Computed values

- barium tantalum titanium oxide (Ba3TaTi2O9) (P4/mmm, No. 123), +2% uniaxial strain along [110], other dimensions held: DFT (PBE) average distance from each atom to its closest neighbor 2.181 Å, distance from barium to the closest atom in its first coordination shell 2.807 Å, distance from Ba to its farthest first-shell neighbor 3.008 Å
- W2MoTe2SSe3, free-standing 2D crystal, +0.75% biaxial strain in its plane: HSE06@PBE calculated energy gap 1.80 eV
- indium aluminum phosphide (InAl2P3) (I-4m2, No. 119), on the lattice of InAl2As3: PET-MAD-S 1.6+D3(BJ) (machine-learned potential) elastic tensor component C44 48.80 GPa
- Co-Rh-Al compound Co3RhAl4 (Im-3m, No. 229), -2.25% biaxial strain in the (110) plane: PET-OMAD-S (machine-learned potential) total energy per atom referenced to zero strain 15.47 meV/atom, mean in-plane stress σ_∥ (positive = tensile) -9.873 GPa
- GeSi3O8 (Cmmm, No. 65), -1.6% biaxial strain in the (001) plane: rigid-ion Morse (force field) total energy per atom referenced to zero strain 6.310 meV/atom, mean in-plane stress σ_∥ (positive = tensile) -7.631 GPa
- cobalt aluminum silicide (Co4Al3Si) (R3, No. 146), +1.6% biaxial strain in the (0001) plane: DFT (PBEsol) (remark: doubtful) total energy per atom referenced to zero strain 6.068 meV/atom, mean in-plane stress σ_∥ (positive = tensile) 5.174 GPa
- magnesium tin oxide (MgSn5O6) (Cm, No. 8), at 5 GPa: r2SCAN+D3(BJ) a-axis length 10.23 Å, length of lattice vector b 5.287 Å, unit-cell parameter c 6.898 Å, density 6.439 g cm⁻³, average distance from each atom to its closest neighbor 2.092 Å, distance from oxygen to the closest atom in its first coordination shell 1.980 Å
- In2PSb (P-4m2, No. 115): PET-MAD-S 1.6 (machine-learned potential) formation enthalpy -0.26 eV per atom
- Cd3HgTe4 (Cm), -1.5% biaxial strain in the (010) plane, other dimensions held: HSE06@PBE calculated E_g (direct) 1.099 eV [experiment: Cd0.75Hg0.25Te (alloy, F-43m): optical gap = 1.03 eV (film, electrodeposited, annealed at 300 C, optical absorption)]
- sphalerite (ZnS), at 3 GPa: GW (G0W0@PBE) calculated energy gap 3.32 eV [experiment: ZnS (sphalerite, F-43m) at ambient pressure: band gap = 3.6 eV]
- bismuth oxide (BiO2) (P42/mnm, No. 136), +1.2% uniaxial strain along [001]: PET-OMat-S (machine-learned potential) total energy per atom referenced to zero strain 1.066 meV/atom, stress along the uniaxial loading direction (positive for tension) 1.794 GPa
- yttrium lutetium vanadium oxide (YLuV2O8) (I-4m2, No. 119), +1% biaxial strain in the (001) plane: revPBE calculated energy gap 2.93 eV
- ScInAl2N4 (Pm): PET-MAD-S 1.6 (machine-learned potential) G_VRH 76.43 GPa, Hill-averaged Young's modulus 199.2 GPa
- strontium copper oxide (SrCu2O2) (I41/amd, No. 141), +3% biaxial strain in the (001) plane: DFT (PBEsol) calculated energy gap 1.69 eV [experiment: unstrained SrCu2O2 (tetragonal, I41/amd): band gap = 3.3 eV (direct)]
- Na2SO (P31m, No. 157), +2% biaxial strain in the (0001) plane, other dimensions held: MACE-MPA-0 (machine-learned potential) total energy per atom referenced to zero strain 3.610 meV/atom, mean in-plane stress σ_∥ (positive = tensile) 1.530 GPa
- Ti4GaC2Bi (P-6m2, No. 187): r2SCAN meta-GGA calculated energy gap 0.00 eV